{"compound": "beta-silicon nitride", "space_group": "P63/m", "system": "Ti at an interstitial site (Ti_{i}), M_tot = 1 μ_B at q = -1, M_tot = 0 μ_B at q = -2", "method": "DFT-HSE06", "remark": "one charge is never the lowest (negative U); a lower electronic state was found; such values missed their lab check", "FWHM at 0 K of the luminescence from hole capture by a centre of charge -2 [eV]": 0.61}
{"compound": "H-terminated Si(001)-(2×1) with one monolayer of Ge on top, bare only at the reaction site", "system": "reaction C2H5* → H* + C2H4(g) (β-hydride elimination; the group's β H atom goes to the Ge atom that bore the alkyl) at the two atoms of one dimer (Ge-C2H5 and Ge-H), 2.36 nm² slab cell", "method": "r2SCAN+rVV10", "remark": "not checked against measurements", "ΔE_rxn (separated products) [eV]": 1.54}
{"compound": "the gas-phase dissociative ionization e⁻ + SnMe(vinyl) → SnMe⁺ + C2H3 + 2 e⁻", "method": "ωB97M-V//ωB97X-D3(BJ)", "remark": "not checked against measurements", "thermodynamic threshold energy at 0 K [eV]": 9.50}
{"compound": "otherwise Cl-covered Ge(001)-2×1", "system": "reaction H* + H* → H2(g) (recombinative desorption) at the two atoms of one dimer (Ge-H and Sn-H), 2.56 nm² cell", "method": "HSE06-D3(BJ)//r2SCAN+rVV10 with a ωB97M-V cluster correction", "remark": "r2SCAN+rVV10 missed its lab check on barriers; the surface rearranged as it relaxed", "Ea [eV]": 1.99, "backward barrier from the adsorbed products [eV]": 1.07}
{"compound": "reaction of adsorbed Ta(CH3) with adsorbed H to give adsorbed Ta and adsorbed CH4 on the Al-terminated (110) surface of Al3Ta", "method": "harmonic transition-state theory on rev-vdW-DF2", "remark": "this method missed its lab check on barriers; the saddle is only one stage's, and another may be higher; a lower minimum lies just before the saddle; DFT didn't follow the whole path", "log₁₀(k1/s⁻¹), forward step, per site with θ = 1 for each adsorbed reactant, T = 200 °C": 7.7, "log₁₀(k1/s⁻¹), forward step, per site with θ = 1 for each adsorbed reactant, T = 300 °C": 8.7, "log₁₀(k1/s⁻¹), forward step, per site with θ = 1 for each adsorbed reactant, T = 400 °C": 9.3}
{"compound": "Ti5CuSb3", "space_group": "P63/mcm", "system": "crystal structure from r2SCAN", "method": "r2SCAN + Boltzmann transport with a constant mean free path", "remark": "this method missed its lab check; the bands' parts of the mean Hall coefficient nearly cancel, so unequal scattering could change even its sign; so anisotropic that a polycrystal's value can lie far from the mean", "low-field ordinary Hall constant at 295 K for a field applied along the a direction (positive if hole-like) [×10⁻¹⁰ m³/C]": 5.87, "ordinary Hall coefficient R0 in the low-field limit (T = 295 K, H ∥ c, negative for electrons) [×10⁻¹⁰ m³/C]": -13.6, "ordinary RH at 295 K (low-field limit, directional average, negative if electron-like) [×10⁻¹⁰ m³/C]": -0.624}
{"compound": "bare W(110)", "system": "reaction Mo(NtBu)2(NMe2)2 → Mo(NtBu)2(NMe2)* + NMe2* (Mo(NtBu)2(NMe2)2 = bis(tert-butylimido)bis(dimethylamido)molybdenum) at a full inhibitor layer of aniline (bound by aniline → C6H6N* + ½ H2; 2.0 per nm²), 1.48 nm² cell, gas at 10 Pa", "method": "transition-state theory on optB88-vdW//r2SCAN+rVV10", "remark": "not checked against measurements; an unconfirmed saddle; with estimated vibrations", "log10 of the forward rate constant from the adsorbed state (s⁻¹) at 250 °C": -2.4}
{"compound": "OH/H2O-terminated GaN(0001) (3:1 ratio, all surface Ga atoms capped)", "system": "band of the wag of OH2 bonded to Ga (mixed with the bend of OH bonded to Ga; the higher in wavenumber of 2 such; 2 modes per cell), lateral cell size 1.0 nm²", "method": "DFT-PBEsol", "remark": "not checked against measurements; the slab has an unscreened polarization field", "IR band intensity per simulation cell (electric field along the surface normal) [km/mol]": 170}
{"compound": "isolated neutral N–Sr atom pair", "system": "lowest state identified, spin-unrestricted SCF", "method": "scalar-relativistic r2SCAN", "⟨S²⟩(R = 1 Å)": 0.75, "⟨S²⟩(R = 1.1 Å)": 0.75, "⟨S²⟩(R = 1.2 Å)": 0.75, "⟨S²⟩(R = 1.3 Å)": 0.75, "⟨S²⟩(R = 1.4 Å)": 0.75, "⟨S²⟩(R = 1.5 Å)": 0.75}
{"compound": "amorphous SiO2 with 4.1 OH per nm²", "system": "reaction OH* + ethanedithiol → C2H5S2* + H2O (ethanedithiol = 1,2-ethanedithiol), 1.45 nm² cell, gas at 10 Pa", "method": "transition-state theory on HSE06-D3(BJ)//r2SCAN+rVV10", "remark": "r2SCAN+rVV10 missed its lab check on sticking probabilities; one patch of a glass that a learned potential made; the slab has a lower form", "log10(r_net / s⁻¹) per site at 150 °C, competing reactions neglected": -10.8, "log10(r_net / s⁻¹) per site at 250 °C, competing reactions neglected": -9.1, "log10(r_net / s⁻¹) per site at 350 °C, competing reactions neglected": -8.0, "log10(r_net / s⁻¹) per site at 450 °C, competing reactions neglected": -7.1}
{"compound": "aqueous [Zr(O2)(OH)2(H2O)2]", "system": "roughly trigonal prismatic, singlet, ligand bound by 2 O; ligand, in any protonation state: peroxide", "method": "B3LYP-D4/C-PCM with no outer waters", "Zr–O(ligand) bond length [Å]": 2.032, "Zr–O(hydroxo) bond length [Å]": 2.012, "length of the Zr–O(aqua) bond [Å]": 2.315}
{"compound": "amorphous InGaZnO4", "system": "O atom (of a hydroxyl; neighbours Zn at 2.08 Å (which has 4 O), Ga at 2.13 Å (5 O), In at 2.18 Å (5 O); H at 0.974 Å; 0.97 Å from the defect) at interstitial H (charge +1; as a hydroxyl; nearest metals Zn at 2.5 Å, Ga at 2.5 Å, In at 2.6 Å, In at 3.4 Å and In at 3.4 Å), smeared by 1 eV, energy axis anchored to the peak position measured for ZnO", "method": "r2SCAN with a full core hole", "remark": "not checked against measurements; a learned potential made the glass", "oxygen K-edge photoabsorption cross section at peak 1 of 2 [Mb]": 1.59, "peak absorption cross section at the oxygen K edge (2nd peak out of 2) [Mb]": 0.98}